YSbTe<sub>4</sub> (space group P4/nmm, tetragonal) by optB86b-vdW, for its lowest face -> surface energy 0.32 J/m², work function 4.39 eV
Ac<sub>3</sub>ThBi<sub>4</sub> (space group Pm-3m, cubic) by r2SCAN, for its lowest face -> surface energy 0.50 J/m², work function 3.18 eV
CsNaV<sub>2</sub>Si<sub>4</sub>O<sub>12</sub> (space group C2/m, monoclinic) by r2SCAN+U, for its lowest face -> surface energy 0.27 J/m², ionisation energy of the face 1.53 eV
Li<sub>3</sub>Y<sub>4</sub>MgSn<sub>4</sub>Bi<sub>4</sub> (space group P-42m, tetragonal) by r2SCAN+rVV10, for its lowest face -> surface energy 0.85 J/m², work function 3.89 eV